Compound & Case & Method & Remark & ΔE, separated reactants → adsorbed products [eV] \\
\hline
a-HfO2 (6.7 OH/nm²) & reaction Hf(NMe2)4 → HfC8H24N4(H)* (in which the surface's O-H bond parts, with what it took from the surface in brackets; Hf(NMe2)4 = tetrakis(dimethylamido)hafnium) at a full inhibitor layer of (dimethylamino)dimethyl(3,3,3-trifluoropropyl)silane (bound by SiMe2(C2H4CF3)(NMe2) + H* → SiC5H10F3* + C2H7N; 1.7 per nm²), less one molecule per cell,, surface cell area 1.19 nm² & rev-vdW-DF2//r²SCAN+rVV10 & not checked against measurements; a product has no bond to the surface, and might desorb; one patch of a glass that a learned potential made & -1.07 \\
pristine (100) surface of TiN & reaction [C2H5S2]* + Ru(EtCp)2 → EtCp* + [C2H5S2]Ru(EtCp)* (Ru(EtCp)2 = bis(ethylcyclopentadienyl)ruthenium) at a full inhibitor layer of 1,2-ethanedithiol (bound by ethanedithiol → C2H5S2* + ½ H2; 3.4 per nm²), less one molecule per cell,, surface cell area 1.78 nm² & r²SCAN+rVV10 & not checked against measurements; other bonds change too; the reference layer relaxed to a lower form & 0.13 \\